formula & case & method & remark & result \\
\hline
GaAs (F-43m) with Hg replacing 3.12% of the Ga atoms (6.9×10²⁰ cm⁻³) & periodic array of neutral dopants, at the undoped r2SCAN lattice, no spin-orbit coupling & TASK on r2SCAN geometries & not checked against measurements & depth of the Fermi level below the VBM 0.211 eV; distance of the Fermi level below the bottom of the conduction band 1.628 eV \\
AlSb (F-43m) with Cd replacing 3.12% of the Al atoms (5.4×10²⁰ cm⁻³) & periodic array of neutral dopants, at the undoped r2SCAN+rVV10 lattice, no spin-orbit coupling & TASK on r2SCAN geometries & not checked against measurements & Fermi level position below the VBM in a rigid-band model of the undoped host with the same number of holes 0.181 eV; electronic density of states at E$_F$ from the undoped band structure, held rigid with the same number of valence band holes 4.5e+21 per eV per cm³ \\
GaSb (F-43m) with Si on 3.12% of the Sb sites (5.5×10²⁰ cm⁻³) & periodic array of neutral dopants, at the undoped r2SCAN+rVV10 lattice, no spin-orbit coupling & TASK on r2SCAN geometries & not checked against measurements & E$_{VBM}$ − E$_F$ of the pure host at equal hole concentration with a homogeneous compensating background charge 0.272 eV \\
CdTe (F-43m) with Na replacing 3.12% of the Cd atoms (4.5×10²⁰ cm⁻³) & periodic array of neutral dopants, at the undoped r2SCAN+rVV10 lattice, no spin-orbit coupling & LAK on r2SCAN geometries & not checked against measurements & Fermi level position below the VBM in a rigid-band model of the undoped host with the same number of holes 0.126 eV; electronic density of states at E$_F$ from the undoped band structure, held rigid with the same number of valence band holes 5.5e+21 per eV per cm³ \\
BAs:Be (F-43m, [Be] = 2.3×10²¹ cm⁻³, 6.25% of the B sublattice) & periodic array of neutral dopants, at the undoped r2SCAN lattice, no spin-orbit coupling & LAK on r2SCAN geometries & not checked against measurements & Fermi level position below the VBM in a rigid-band model of the undoped host with the same number of holes 0.590 eV; electronic density of states at E$_F$ from the undoped band structure, held rigid with the same number of valence band holes 6.5e+21 per eV per cm³ \\
2H-MoSe$_2$ (P63/mmc) doped on the Se site to Sb/(Sb + Se) = 6.25% (2.0×10²¹ cm⁻³) & bulk layered crystal, periodic array of neutral dopants, at the undoped r2SCAN+rVV10 lattice, no spin-orbit coupling & TASK on r2SCAN+rVV10 geometries & not checked against measurements & Fermi level position below the VBM in a rigid-band model of the undoped host with the same number of holes 0.478 eV; electronic density of states at E$_F$ from the undoped band structure, held rigid with the same number of valence band holes 1.4e+22 per eV per cm³ \\
SiGe (F-43m) with Be on 3.12% of the Ge sites (7.3×10²⁰ cm⁻³) & ordered alloy, periodic array of neutral dopants, at the undoped r2SCAN lattice, no spin-orbit coupling & LAK on r2SCAN geometries & not checked against measurements & depth of the Fermi level below the VBM 0.414 eV; distance of the Fermi level below the bottom of the conduction band 1.434 eV \\
BAs:Mg (F-43m, [Mg] = 1.1×10²¹ cm⁻³, 3.12% of the B sublattice) & periodic array of neutral dopants, at the undoped r2SCAN lattice, no spin-orbit coupling & LAK on r2SCAN geometries & not checked against measurements & E$_{VBM}$ − E$_F$ of the pure host at equal hole concentration with a homogeneous compensating background charge 0.385 eV \\
Si3Ge (P-4m2) with Tl on 3.12% of the Ge sites (3.8×10²⁰ cm⁻³) & ordered alloy, periodic array of neutral dopants, at the undoped r2SCAN lattice, no spin-orbit coupling & LAK on r2SCAN geometries & not checked against measurements & E$_{VBM}$ − E$_F$ of the pure host at equal hole concentration with a homogeneous compensating background charge 0.182 eV \\
GaSb (F-43m) with Mg replacing 1.56% of the Ga atoms (2.7×10²⁰ cm⁻³) & periodic array of neutral dopants, at the undoped r2SCAN+rVV10 lattice, no spin-orbit coupling & LAK on r2SCAN geometries & not checked against measurements & Fermi level position below the VBM in a rigid-band model of the undoped host with the same number of holes 0.164 eV; electronic density of states at E$_F$ from the undoped band structure, held rigid with the same number of valence band holes 2.6e+21 per eV per cm³ \\
SiGe (F-43m) with Be on 1.56% of the Ge sites (3.7×10²⁰ cm⁻³) & ordered alloy, periodic array of neutral dopants, at the undoped r2SCAN lattice, no spin-orbit coupling & LAK on r2SCAN geometries & not checked against measurements & depth of the Fermi level below the VBM 0.260 eV; distance of the Fermi level below the bottom of the conduction band 1.297 eV \\
InP:Ca (F-43m, [Ca] = 1.2×10²¹ cm⁻³, 6.25% of the In sublattice) & periodic array of neutral dopants, at the undoped r2SCAN+rVV10 lattice, no spin-orbit coupling & LAK on r2SCAN geometries & not checked against measurements & Fermi level position below the VBM in a rigid-band model of the undoped host with the same number of holes 0.258 eV; electronic density of states at E$_F$ from the undoped band structure, held rigid with the same number of valence band holes 7.5e+21 per eV per cm³ \\
CdTe (F-43m) with Li replacing 3.12% of the Cd atoms (4.5×10²⁰ cm⁻³) & periodic array of neutral dopants, at the undoped r2SCAN+rVV10 lattice, no spin-orbit coupling & DFT-r2SCAN & not checked against measurements & E$_{VBM}$ − E$_F$ of the pure host at equal hole concentration with a homogeneous compensating background charge 0.126 eV \\
BP (F-43m) with C on 6.25% of the P sites (2.7×10²¹ cm⁻³) & periodic array of neutral dopants, at the undoped r2SCAN lattice, no spin-orbit coupling & DFT-r2SCAN & not checked against measurements & depth of the Fermi level below the VBM 0.549 eV; distance of the Fermi level below the bottom of the conduction band 1.969 eV \\
AlP (F-43m) with C on 1.56% of the P sites (3.8×10²⁰ cm⁻³) & periodic array of neutral dopants, at the undoped r2SCAN lattice, no spin-orbit coupling & TASK on r2SCAN geometries & not checked against measurements & depth of the Fermi level below the VBM 0.078 eV; distance of the Fermi level below the bottom of the conduction band 2.559 eV \\
AlAs:C (F-43m, [C] = 1.4×10²¹ cm⁻³, 6.25% of the As sublattice) & periodic array of neutral dopants, at the undoped r2SCAN lattice, no spin-orbit coupling & LAK on r2SCAN geometries & not checked against measurements & depth of the Fermi level below the VBM 0.205 eV; distance of the Fermi level below the bottom of the conduction band 2.288 eV \\
2H-WSe$_2$:P (P63/mmc, [P] = 6.7×10²⁰ cm⁻³, 2.08% of Se sites) & bulk layered crystal, periodic array of neutral dopants, at the undoped r2SCAN+rVV10 lattice, no spin-orbit coupling & TASK on r2SCAN+rVV10 geometries & not checked against measurements; the sampled k-points may miss some valleys & E$_{VBM}$ − E$_F$ of the pure host at equal hole concentration with a homogeneous compensating background charge 0.300 eV \\
ZnTe:Sb (F-43m, [Sb] = 1.1×10²¹ cm⁻³, 6.25% of the Te sublattice) & periodic array of neutral dopants, at the undoped r2SCAN+rVV10 lattice, no spin-orbit coupling & TASK on r2SCAN geometries & not checked against measurements & E$_{VBM}$ − E$_F$ of the pure host at equal hole concentration with a homogeneous compensating background charge 0.257 eV \\
BP:Ge (F-43m, [Ge] = 2.7×10²¹ cm⁻³, 6.25% of the P sublattice) & periodic array of neutral dopants, at the undoped r2SCAN lattice, no spin-orbit coupling & LAK on r2SCAN geometries & not checked against measurements; the Fermi level is uncertain & depth of the Fermi level below the VBM 0.483 eV; distance of the Fermi level below the bottom of the conduction band 2.071 eV \\